Compound	Symmetry	Functional	Computed electronic band gap [eV]	observed
C16H12CuN8	C2/c	HSE06	3.94	-
Sc3Au2Ga	P4/mmm	r2SCAN	0.00	-
Ba3In2As4	C2/m	HSE06	0.49	-
TiPd6Hg	P4/mmm	r2SCAN	0.00	-
CoNiSb	P4/nmm	HSE06	0.00	-
KBe2NpBr8	R-3	HSE06	3.78	-
NaBaCdAs2	C2/m	HSE06	0.46	-
Zn2TeSe	I-42d	GW (G₀W₀@r²SCAN)	2.57	ZnSe0.5Te0.5 (alloy, F-43m): band gap 2.12 eV
Sr2Pd4AsP3	P-4m2	HSE06	0.00	-
CaFe3O5	Cmcm	HSE06	1.93	-
HfTi3N4	Cmmm	HSE06	0.00	-
C18H22CuN4O8	P-1	r²SCAN+rVV10	1.79	-
LaMgCu4Al2	R-3m	r2SCAN	0.00	-
Mg2Ni3Si	R-3m	r2SCAN	0.00	-
C16H16Se2	P2_1/c	HSE06	4.22	-
C15H20Cl2NRh	P2_1/m	HSE06	3.77	-